Computed values

We ran r2SCAN+rVV10 with HSE06 band edges on ilmenite-type CaSnO₃ (101̄4) on top of cubic MgAl₂O₄ (110) and found that its valence-band edge of CaSnO₃ above that of MgAl₂O₄ is -0.36 eV and its conduction-band edge of CaSnO₃ above that of MgAl₂O₄ is -2.82 eV. We ran r2SCAN+rVV10 with HSE06 band edges on cubic BP (110) on top of orthorhombic BaZnOS (110) and found that its valence-band edge of BP above that of BaZnOS is 1.40 eV and its conduction-band edge of BP above that of BaZnOS is -0.03 eV. When rhombohedral TlBiS₂ (011̄2) on top of tetragonal Pb₂ZrTiO₆ (110) [perovskite (100)] is calculated with r2SCAN+rVV10 with HSE06 band edges, the valence-band edge of TlBiS₂ above that of Pb₂ZrTiO₆ is 1.38 eV. When α-Bi₂Ti₄O₁₁ (100) on top of cubic AlP (100) is calculated with r2SCAN+rVV10 with HSE06 band edges, the valence-band edge of Bi₂Ti₄O₁₁ above that of AlP is -1.75 eV and the conduction-band edge of Bi₂Ti₄O₁₁ above that of AlP is -0.46 eV. When cubic CdS (110) on top of tetragonal AlInAs₂ (112) [zincblende (110)], lattice match 2 is calculated with r2SCAN+rVV10 (remark: not checked against measurements), the valence-band edge of CdS above that of AlInAs₂ is -1.10 eV and the conduction-band edge of CdS above that of AlInAs₂ is -0.72 eV. We ran r2SCAN+rVV10 with HSE06 band edges on Pca21 HfO2(110) on P4mm BaTiO3(110) and found that its valence-band edge of HfO₂ above that of BaTiO₃ is -0.03 eV and its conduction-band edge of HfO₂ above that of BaTiO₃ is 2.73 eV. We ran r2SCAN+rVV10 with HSE06 band edges on rhombohedral MnTiO₃ (011̄2) on top of orthorhombic AlInN₂ (100) [wurtzite (11-20)] and found that its valence-band edge of MnTiO₃ above that of AlInN₂ is -0.03 eV and its conduction-band edge of MnTiO₃ above that of AlInN₂ is 0.82 eV. When zircon-type NbBO₄ (100) on top of hexagonal CuScO₂ (101̄0) is calculated with r2SCAN+rVV10 with HSE06 band edges, the valence-band edge of NbBO₄ above that of CuScO₂ is -1.40 eV and the conduction-band edge of NbBO₄ above that of CuScO₂ is -0.75 eV. We ran r2SCAN+rVV10 with HSE06 band edges on trigonal CaMg₂As₂ (0001) on top of orthorhombic Y₃TaO₇ (110) and found that its valence-band edge of CaMg₂As₂ above that of Y₃TaO₇ is 3.60 eV and its conduction-band edge of CaMg₂As₂ above that of Y₃TaO₇ is 0.38 eV. When cubic AlSb (111)A on top of cubic InP (111)B, lattice match 4 is calculated with r2SCAN+rVV10 (remark: not checked against measurements), the valence-band edge of AlSb above that of InP is 0.77 eV and the conduction-band edge of AlSb above that of InP is 0.98 eV. When rock-salt NiO (100) on top of orthorhombic CaZrO₃ (010) is calculated with r2SCAN+rVV10 with HSE06 band edges, the valence-band edge of NiO above that of CaZrO₃ is 0.99 eV and the conduction-band edge of NiO above that of CaZrO₃ is -0.02 eV. When cubic BaSnO₃ (110) on top of orthorhombic GeS (001) is calculated with r2SCAN+rVV10 with HSE06 band edges, the valence-band edge of BaSnO₃ above that of GeS is -2.53 eV and the conduction-band edge of BaSnO₃ above that of GeS is -1.64 eV. We ran r2SCAN+rVV10 with HSE06 band edges on Ia-3 Tm2O3(110) on R-3c LaAlO3(11-20) (remark: 4f levels left out) and found that its valence-band edge of Tm₂O₃ above that of LaAlO₃ is 0.51 eV and its conduction-band edge of Tm₂O₃ above that of LaAlO₃ is 0.91 eV. We ran r2SCAN+rVV10 with HSE06 band edges on P-4m2 AlInP2(100) [zincblende (110)] on P-3m1 Mg3Sb2(0001) and found that its valence-band edge of AlInP₂ above that of Mg₃Sb₂ is -0.76 eV and its conduction-band edge of AlInP₂ above that of Mg₃Sb₂ is 0.91 eV. When orthorhombic Sb₂S₃ (100) on top of half-Heusler YNiSb (110) is calculated with r2SCAN+rVV10 with HSE06 band edges, the valence-band edge of Sb₂S₃ above that of YNiSb is -0.86 eV and the conduction-band edge of Sb₂S₃ above that of YNiSb is 0.53 eV. When cubic ScF₃ (110) on top of tetragonal Na₂HgO₂ (110) is calculated with r2SCAN+rVV10 with HSE06 band edges, the valence-band edge of ScF₃ above that of Na₂HgO₂ is -3.43 eV and the conduction-band edge of ScF₃ above that of Na₂HgO₂ is 2.58 eV. When chalcopyrite AgGaTe₂ (103) on top of tetragonal AgInSe₂ (103), lattice match 3 is calculated with HSE06 hybrid DFT (remark: not checked against measurements), the valence-band edge of AgGaTe₂ above that of AgInSe₂ is 0.57 eV and the conduction-band edge of AgGaTe₂ above that of AgInSe₂ is 0.74 eV. We ran r2SCAN+rVV10 with HSE06 band edges on orthorhombic ScAlO₃ (100) on top of cubic InP (110) and found that its valence-band edge of ScAlO₃ above that of InP is -3.25 eV and its conduction-band edge of ScAlO₃ above that of InP is 1.90 eV. When tetragonal MgF₂ (101) on top of orthorhombic BaCO₃ (100) is calculated with r2SCAN+rVV10 with HSE06 band edges, the valence-band edge of MgF₂ above that of BaCO₃ is -2.73 eV and the conduction-band edge of MgF₂ above that of BaCO₃ is 0.64 eV. We ran r2SCAN+rVV10 with HSE06 band edges on hexagonal WS₂ (0001) on top of α-B₆O (0001) and found that its valence-band edge of WS₂ above that of B₆O is 2.07 eV and its conduction-band edge of WS₂ above that of B₆O is 0.77 eV. When cubic KBr (110) on top of orthorhombic YBO₃ (100) is calculated with r2SCAN+rVV10 with HSE06 band edges, the valence-band edge of KBr above that of YBO₃ is 0.10 eV and the conduction-band edge of KBr above that of YBO₃ is -1.50 eV. When 4H SiC (101̄0) on top of rhombohedral ZrCl₂ (0001) is calculated with r2SCAN+rVV10 with HSE06 band edges, the valence-band edge of SiC above that of ZrCl₂ is -1.46 eV and the conduction-band edge of SiC above that of ZrCl₂ is 0.31 eV. When rhombohedral Al₂O₃ (0001) on top of PbFCl-type BaHBr (101) is calculated with r2SCAN+rVV10 with HSE06 band edges, the valence-band edge of Al₂O₃ above that of BaHBr is -1.29 eV and the conduction-band edge of Al₂O₃ above that of BaHBr is 2.83 eV. When orthorhombic Zn₂SnO₄ (010) [spinel (110)] on top of cubic InAs (110) is calculated with r2SCAN+rVV10 with HSE06 band edges, the valence-band edge of Zn₂SnO₄ above that of InAs is -2.00 eV and the conduction-band edge of Zn₂SnO₄ above that of InAs is 0.52 eV.